DFT results

Calculations on Ti_{i} in diamond cubic Si in Fd-3m (each chemical potential set to the energy per atom of the pure element) with HSE06 (remark: a lower state may be missing; a hybrid suits this metal reservoir poorly; not checked against measurements) yield a formation energy with the Fermi level at midgap of 1.02 eV, a thermodynamically stable charge state at E_F = E_VBM + E_g/2 of 1 e, a formation energy in the +2 charge state with the Fermi level at the valence band maximum of 0.32 eV, a formation energy in the +1 charge state with the Fermi level at the valence band maximum of 0.45 eV and a formation energy in the 0 charge state with the Fermi level at the valence band maximum of 1.41 eV. Calculations on interstitial Co in AlSb in F-43m (with the pure elements as reservoirs) with rev-vdW-DF2 with HSE06 band edges (remark: a lower state may be missing; not checked against measurements) yield a formation energy with the Fermi level at midgap of 2.09 eV and a thermodynamically stable charge state at E_F = E_VBM + E_g/2 of 1 e. With r2SCAN+rVV10 with HSE06 band edges, we obtain for B on Sb's site in rhombohedral Sb2Te3 in R-3m (with the pure elements as reservoirs) (remark: an unsure finite-size correction; not checked against measurements) a formation energy with the Fermi level at midgap of 1.88 eV and a thermodynamically stable charge state at E_F = E_VBM + E_g/2 of 0.00 e. With HSE06, we obtain for Zn_{Si} in 4H-CSi (Wyckoff 2b, 4 × C at ⟨d⟩ = 1.89 Å, all Δμ = 0 relative to the elements) (remark: not checked against measurements) a formation energy with the Fermi level at midgap of 3.95 eV, a thermodynamically stable charge state at E_F = E_VBM + E_g/2 of -2 e, a formation energy in the +1 charge state with the Fermi level at the valence band maximum of 4.87 eV, a formation energy in the 0 charge state with the Fermi level at the valence band maximum of 5.11 eV, a formation energy in the -1 charge state with the Fermi level at the valence band maximum of 5.85 eV and a formation energy in the -2 charge state with the Fermi level at the valence band maximum of 7.09 eV. With HSE06, we obtain for Bi_{Zn} in ordered inverse spinel O4SnZn2 in P4122 (4c Wyckoff site, 4 O neighbors at an average of 1.99 Å, chemical potentials referenced to the elemental phases (Δμ_i = 0)) (remark: not checked against measurements) a formation energy with the Fermi level at midgap of 1.41 eV, a thermodynamically stable charge state at E_F = E_VBM + E_g/2 of 1 e, a formation energy in the +2 charge state with the Fermi level at the valence band maximum of -1.01 eV and a formation energy in the +1 charge state with the Fermi level at the valence band maximum of -0.26 eV. With rev-vdW-DF2 with HSE06 band edges, we obtain for B on C's site in C in Fd-3m (with the pure elements as reservoirs) (remark: not checked against measurements) a formation energy with the Fermi level at midgap of -0.65 eV and a thermodynamically stable charge state at E_F = E_VBM + E_g/2 of -1 e. Calculations on Si on Ti's site in anatase TiO2 in I41/amd (with the pure elements as reservoirs) with HSE06 (remark: a hybrid suits this metal reservoir poorly; not checked against measurements) yield a formation energy with the Fermi level at midgap of 2.12 eV, a thermodynamically stable charge state at E_F = E_VBM + E_g/2 of 0.00 e and a formation energy in the 0 charge state with the Fermi level at the valence band maximum of 2.12 eV. Calculations on Br_{O} in polar orthorhombic HfO2 in Pca21 (site 4a, first shell 3 × Hf and 1 × O at 2.21 Å on average, μ_i = μ_i(elemental)) with HSE06 (remark: not checked against measurements) yield a formation energy with the Fermi level at midgap of 6.11 eV, a thermodynamically stable charge state at E_F = E_VBM + E_g/2 of 1 e and a formation energy in the +1 charge state with the Fermi level at the valence band maximum of 3.07 eV. Calculations on W_{Cu} in cuprite Cu2O (each chemical potential set to the energy per atom of the pure element) with HSE06 (remark: a hybrid suits this metal reservoir poorly; not checked against measurements) yield a formation energy with the Fermi level at midgap of 3.07 eV, a thermodynamically stable charge state at E_F = E_VBM + E_g/2 of 1 e, a formation energy in the +2 charge state with the Fermi level at the valence band maximum of 1.94 eV, a formation energy in the +1 charge state with the Fermi level at the valence band maximum of 2.05 eV, a formation energy in the 0 charge state with the Fermi level at the valence band maximum of 3.08 eV and a formation energy in the -1 charge state with the Fermi level at the valence band maximum of 4.44 eV. Calculations on Zr_{Li} in rhombohedral LiNbO3 in R3c (each chemical potential set to the energy per atom of the pure element) with r2SCAN with HSE06 band edges (remark: not checked against measurements) yield a formation energy with the Fermi level at midgap of -5.49 eV and a thermodynamically stable charge state at E_F = E_VBM + E_g/2 of 3 e. With r2SCAN+rVV10 with HSE06 band edges, we obtain for Cl_{Se} in triclinic Ge4SSe3 in P-1 (ordered alloy, Wyckoff position 2i, CN = 3 (Ge), d_avg = 2.56 Å, Δμ = 0 relative to the pure elements) (remark: not checked against measurements) a formation energy with the Fermi level at midgap of -0.16 eV and a thermodynamically stable charge state at E_F = E_VBM + E_g/2 of 1 e. Calculations on Cl_{Te} in cubic TeZn (each chemical potential set to the energy per atom of the pure element) with r2SCAN+rVV10 with HSE06 band edges (remark: not checked against measurements) yield a formation energy with the Fermi level at midgap of 0.01 eV and a thermodynamically stable charge state at E_F = E_VBM + E_g/2 of 1 e. Calculations on Pb_{Si} in low quartz (O2Si) (each chemical potential set to the energy per atom of the pure element) with HSE06 (remark: not checked against measurements) yield a formation energy with the Fermi level at midgap of 8.20 eV, a thermodynamically stable charge state at E_F = E_VBM + E_g/2 of 0.00 e, a formation energy in the +1 charge state with the Fermi level at the valence band maximum of 8.03 eV, a formation energy in the 0 charge state with the Fermi level at the valence band maximum of 8.20 eV, a formation energy in the -1 charge state with the Fermi level at the valence band maximum of 12.93 eV and a formation energy in the -2 charge state with the Fermi level at the valence band maximum of 17.78 eV. Calculations on B_{i} in beta-N4Si3 (each chemical potential set to the energy per atom of the pure element) with HSE06 (remark: a lower state may be missing; the guest may have taken a host atom's site; not checked against measurements) yield a formation energy with the Fermi level at midgap of 5.26 eV, a thermodynamically stable charge state at E_F = E_VBM + E_g/2 of 1 e, a formation energy in the +1 charge state with the Fermi level at the valence band maximum of 2.37 eV and a formation energy in the 0 charge state with the Fermi level at the valence band maximum of 5.86 eV. Calculations on H_{i} in ferroelectric LiO3Ta in R3c (each chemical potential set to the energy per atom of the pure element) with rev-vdW-DF2 with HSE06 band edges (remark: a lower state may be missing; not checked against measurements) yield a formation energy with the Fermi level at midgap of -0.49 eV and a thermodynamically stable charge state at E_F = E_VBM + E_g/2 of 1 e. With HSE06, we obtain for Sb_{Pb} in rhombohedral O6Pb2TiZr in R3m (site 3a, first shell 9 × O at 2.77 Å on average, μ_i = μ_i(elemental)) (remark: not checked against measurements) a formation energy with the Fermi level at midgap of 0.10 eV, a thermodynamically stable charge state at E_F = E_VBM + E_g/2 of 1 e, a formation energy in the +3 charge state with the Fermi level at the valence band maximum of -3.20 eV, a formation energy in the +1 charge state with the Fermi level at the valence band maximum of -1.86 eV and a formation energy in the 0 charge state with the Fermi level at the valence band maximum of 1.44 eV.